Simulation summary

Formula; Space group; Case; Functional; Remark; Result
gas-phase reaction Si(OMe)3(OEt) → Si(OMe)3 + OEt; -; -; a collision-limit estimate on ωB97M(2)//PBE0-D3(BJ); not checked against measurements; "log10 of the upper limit to the high-pressure-limit rate constant (s⁻¹) at 200 °C -37.2; log10 of the upper limit to the high-pressure-limit rate constant (s⁻¹) at 300 °C -27.2; log10 of the upper limit to the high-pressure-limit rate constant (s⁻¹) at 400 °C -20.1"
amorphous In-Ga-Zn oxide (In:Ga:Zn = 4:2:3); -; "O atom (bonded to 3 In; 3.46 Å from the defect) at interstitial H (charge +1; as a hydroxyl; nearest metals Zn at 2.3 Å, Zn at 2.4 Å, In at 2.7 Å, In at 2.8 Å and Ga at 2.9 Å)"; LAK on r2SCAN geometries; "such values missed their lab check; a learned potential made the glass; the structure isn't a minimum in HSE06; includes a lasting rearrangement of the glass"; ¹⁷O QCC (C_Q) 5.97 MHz
excess Ti atom in non-crystalline Ta₇₅Si₂₅; -; relaxed from the largest voids, site-averaged; PBEsol on r2SCAN geometries; "the same calculation in r2SCAN missed its lab check; a learned potential made the glass; single hops understate the barrier to diffusion"; "single-hop diffusion barrier, easiest hop 1.12 eV; solution energy at the saddle point of the lowest-barrier hop, relative to bulk Ti 2.10 eV"
OH-terminated α-cristobalite SiO₂(101) bearing 4.9 single Si–OH groups per square nanometer; -; "O atom (in C6H20HfN3O3Sn; bonded to Sn and Hf; accepting an H bond from O) of the adsorbed product of the step Hf-O-H* + Sn(NMe2)4 → Hf-O-Sn(NMe2)3* + HNMe2 (earlier: HfCl4 binds at O-H and loses Cl as HCl, then H2O replaces the grafted group's Cl with OH, releasing HCl (three times)), θ = 0.61 nm⁻²"; PBEsol ΔSCF on r2SCAN+rVV10 geometries; "its lab check passed, but had no case like this; the product may have lower forms"; "EB(O 1s) (adsorbate-free surface E_vac = 0, calibrated to one experimental line) 535.92 eV; XPS chemical shift of O 1s from the substrate component -2.02 eV"
polar orthorhombic (Pca21) ZrO₂ with Be on 6.25% of the cation sites and compensating vacancies on 3.12% of the O sites; -; zero stress, one Zr₃₀Be₂O₆₂ special quasirandom structure (SQS); r2SCAN+rVV10; not checked against measurements; orientationally averaged ε∞ 4.86
InGaZnO4; P2/m; interstitial F, with its cations ordered, net spin 1 μB at charge 0 and 0 μB at charge -1; HISS; such values missed their lab check; lattice relaxation energy in charge state -1, starting from the relaxed structure of charge state 0 2.05 eV
H₂O_ads + O_ads → 2 OH_ads on the (111) surface of rhodium; -; -; harmonic transition-state theory on rev-vdW-DF2; this method missed its lab check on barriers; log10 of the backward rate constant in site⁻¹ s⁻¹ at 300 °C and unit coverages 12.1
dangling bond of As3≡Ga• type near the In₀.₅Ga₀.₅As(110)/Al₂O₃ interface; -; 0.8 Å into the In₀.₅Ga₀.₅As from interface 2, lower (110) face of In₀.₅Ga₀.₅As against Al₂O₃; TASK; "one site in one model; the same calculation in HSE06 failed its lab check on Si and SiC"; defect effective U parameter centered on charge state 0 0.20 eV
bare molybdenum(110); -; reaction Ru(tmm)(CO)3 → Ru(tmm)(CO)2* + CO* (Ru(tmm)(CO)3 = tricarbonyl(trimethylenemethane)ruthenium), supercell area of 1.12 nm²; RPBE//r2SCAN+rVV10; "r2SCAN+rVV10 missed its lab check on barriers; a lower path may exist; the adsorbed molecule has a nearly broken bond"; energy barrier with respect to the adsorbed state 0.37 eV
RhH(PF₃)* → RhH* + PF₃* on Al/Rh-terminated RhAl(110); -; -; harmonic transition-state theory on optB88-vdW//rev-vdW-DF2; "the same calculation in rev-vdW-DF2 missed its lab check on barriers; the barrier may be too low, as DFT didn't follow the whole path; an earlier saddle may be higher"; "decadic logarithm of the forward rate coefficient in s⁻¹ at 200 °C 2.4; decadic logarithm of the forward rate coefficient in s⁻¹ at 300 °C 4.2; decadic logarithm of the forward rate coefficient in s⁻¹ at 400 °C 5.5; log10 of the backward rate constant in site⁻¹ s⁻¹ at 300 °C and unit coverages 6.8"
Si–N bond cleavage by aqueous HF₂⁻ in the silicon nitride cluster model Si(NH₂)₃-NHSiH₃; -; 3 additional explicit water molecules, 1 M etchant, associative mechanism; LC-ωPBE-D3(BJ)/SMD//B3LYP-D4; "this method missed its lab check; the change with temperature is unreliable; probably overstates the barrier, as another protonated group would leave first; ωB97M-V's Si-N barriers are far below those from measured etch rates"; log₁₀(k_TST/s⁻¹) per bond (80 °C, [etchant] = 1 M) 4.0
tetragonal zirconium trialuminide; -; -; optB88-vdW//rev-vdW-DF2; not checked against measurements; "Gf at 200 °C (harmonic phonon calculation) -0.465 eV/atom; Gf at 300 °C (harmonic phonon calculation) -0.459 eV/atom; Gf at 400 °C (harmonic phonon calculation) -0.452 eV/atom"
intermetallic Ni₂In₃; P-3m1; -; PBEsol; not checked against measurements; "ρ₀λ product along a (constant mean free path approximation) 12.5 ×10⁻¹⁶ Ω m²; ρλ along the c axis at constant λ 18.9 ×10⁻¹⁶ Ω m²; ρλ averaged over directions at constant λ 14.1 ×10⁻¹⁶ Ω m²"
adsorbed ScBr₂ on Al/Sc-terminated Al₃Sc(111); -; -; optB88-vdW//rev-vdW-DF2; the same calculation in rev-vdW-DF2 missed its lab check; formation energy with Sc(s), HBr(g) and H₂(g) as reference states -5.24 eV
the gas-phase dissociative ionization e⁻ + CF2=CFCH=CH2 → C2F3⁺ + C2H3 + 2 e⁻; -; parent molecule: 1,1,2-trifluoro-1,3-butadiene; PBE0-D3(BJ)//ωB97X-D3(BJ); a ground state's spin is unsure; thermochemical threshold at 0 K 15.09 eV
amorphous 4:1:1 indium-gallium-zinc oxide; -; "O atom (bonded to 2 In and 1 Ga; to 3 In and 1 Ga without the defect; 2.18 Å from the defect) at an O vacancy holding one H (charge +1; as H on metal; the missing O was bonded to 2 In, 1 Ga and 1 Zn; nearest metals In at 2.1 Å, Ga at 2.1 Å, In at 2.2 Å, Zn at 2.4 Å and Zn at 3.4 Å)"; r2SCAN; "such values missed their lab check; a learned potential made the glass"; "¹⁷O QCC (C_Q) 4.53 MHz; quadrupolar asymmetry parameter ηQ 0.43"
Si(100)-(2×1), with one H on each dimer atom; -; butanal adsorbed, 1.18 nm² cell, gas at 10 Pa; transition-state theory on optB88-vdW//r2SCAN+rVV10; not checked against measurements; log10 θeq of the intact molecule at 250 °C, neglecting reactions -8.4
Rh_2 adsorbed on pristine rutile TiO₂(110); -; minimum-energy configuration found, non-reacted with the surface; r2SCAN+rVV10; "this method missed its lab check; depends on the slab's thickness"; "energy gain per atom on clustering of isolated adatoms (positive if clustering is favorable) 0.63 eV; adatom detachment energy (one atom, final state an isolated adatom) 1.27 eV; ΔE per atom relative to bulk metal 2.51 eV; Eb = (E_slab + n E_atom − E_cluster/slab)/n 3.28 eV"
diamond-cubic germanium; Fd-3m; substitutional ruthenium (RuGe), neutral charge state, defect density 1×10²⁰ cm⁻³; HSE06 (partly with r2SCAN force constants) + T-matrix and Boltzmann transport; "the same calculation in r2SCAN missed its lab check; from a small supercell, whose images affect the defect strongly"; "lattice thermal conductivity reduction at 300 K 23 %; thermal resistivity increment ΔW (300 K) 4.5 m K/kW"
adsorbed Ti(HBr)(NH₂)Br₂ on N/Ti-terminated TiN(100); -; -; rev-vdW-DF2; -; "d_Ti–N of the adsorbed species 2.03 angstrom; d_N–H of the adsorbed species 1.02 angstrom"
an O vacancy near the interface of amorphous Al2O3 on amorphous SiO2; -; 5.9 Å into the amorphous SiO2 from interface 1, at a site bonded to 2 Si, Fermi level at the VBM of amorphous Al2O3, against O2 molecules; r2SCAN; "one site in one model; not checked against measurements"; defect formation energy in charge state 0 6.49 eV
the reaction CH3N* → CH3* + N* on Ni/Si-terminated NiSi(111); -; -; harmonic transition-state theory on RPBE//rev-vdW-DF2; -; "decadic logarithm of the forward rate coefficient in s⁻¹ at 200 °C -8.7; decadic logarithm of the forward rate coefficient in s⁻¹ at 300 °C -4.9; decadic logarithm of the forward rate coefficient in s⁻¹ at 400 °C -2.1; log10 of the backward rate constant in site⁻¹ s⁻¹ at 300 °C and unit coverages -10.0"
gas-phase cleavage of the Zr⁺–O bond in ZrO⁺ to give Zr⁺ and O; -; -; ωB97M-V//ωB97X-D3(BJ); "not checked against measurements; an atom's spin-orbit lowering may be too small"; E_diss at 0 K 7.48 eV
Ni2Si; Pnma; F migration by the interstitial mechanism, in the slowest direction, along [100]; r2SCAN + harmonic transition-state theory; "not checked against measurements; most of the impurity would be trapped at vacancies, so a measured diffusivity would be lower"; "log10 of the diffusion coefficient in m²/s at 100 °C -16.5; log10 of the diffusion coefficient in m²/s at 400 °C -12.1; log10 of the diffusion coefficient in m²/s at 800 °C -10.1; activation energy for diffusion from the Arrhenius slope at 400 °C 0.73 eV; base-10 logarithm of the Arrhenius prefactor for diffusion in m²/s at 400 °C -6.6"
an O vacancy with added 2 H near the interface of amorphous Al2O3 on bixbyite In2O3(001); -; 4.7 Å into the bixbyite In2O3 from interface 1; TASK; "one site in one model; a metastable level in HSE06; the passivant doesn't stay bonded at the defect; the same calculation in HSE06 missed its lab check"; "ε(+4/+3) relative to the valence band maximum of bixbyite In₂O₃ 2.02 eV; ε(+3/+2) relative to the valence band maximum of bixbyite In₂O₃ 0.31 eV"
H₂S on clean 4H-SiC(11-20); -; coverage 0.93 per nm², reacted: split into SH (on Si) and H (on C), 1 S-H bond opened; r2SCAN+rVV10; "this method missed its lab check; other products may be lower"; reactive chemisorption energy, gas-phase reference (negative = exothermic) -3.09 eV
rutile SnO2; P42/mnm; Y on Sn's site, in its lowest form at each charge; DD-r2SCAN; not checked against measurements; Ω_rel at q = 0 10.9 Å3
Al adatom on the CuAl(11-1) surface terminated by Al atoms (bulk space group C2/m); -; reconstructed within the 1×1 surface cell to the lowest energy found, bulk cell angle β = 125°; PBEsol; "not checked against measurements; its lowest form is Al vacancy plus 2 × Al adatom; a lower form of the defect may exist; this form of the face wouldn't be stable in equilibrium"; effective formation energy at 300 °C relative to the stoichiometric bulk crystal -0.17 eV
the gas-phase dissociation MnH(CO)5⁻ → MnH(CO)4⁻ + CO; -; -; ωB97M-V//ωB97X-D3(BJ); not checked against measurements; E_diss at 0 K 0.00 eV
NbAl₃ (niobium trialuminide); I4/mmm; (110) cleavage, D022 structure, cut between atomic planes 1.35 Å apart, with Al outermost on one side and Nb and Al on the other; r2SCAN; r2SCAN probably overstates the clean faces' magnetism; "largest site magnetic moment with the two halves pulled rigidly apart by 1.4 Å 0.63 μB; largest site magnetic moment with the two halves pulled rigidly apart by 1.9 Å 0.48 μB; largest site magnetic moment with the two halves pulled rigidly apart by 3.6 Å 0.45 μB; maximum local magnetic moment at large rigid separation 0.48 μB"
Ni2Ge; P63/mmc; r2SCAN structure; PBEsol + Boltzmann transport with a constant relaxation time; "the same calculation in r2SCAN missed its lab check on Hall coefficients for a constant mean free path; the lattice has imaginary phonons at 295 K in one or more functionals"; "weak-field ordinary Hall coefficient at 295 K with the magnetic field along the a axis 0.343 ×10⁻¹⁰ m³/C; low-field ordinary Hall coefficient RH at 295 K for B ∥ c 1.80 ×10⁻¹⁰ m³/C; direction-averaged ordinary low-field Hall coefficient RH at 295 K (negative for electrons) 0.830 ×10⁻¹⁰ m³/C"
wurtzite-structure AlN containing 4.17 at.% indium and 4.17 at.% gadolinium relative to total cations; -; zero stress, one Al₄₄In₂Gd₂N₄₈ special quasirandom structure (SQS); HSE06; the same calculation in r2SCAN+rVV10 missed its lab check; "ε∞ perpendicular to c 4.36; high-frequency dielectric constant parallel to the c axis 4.52"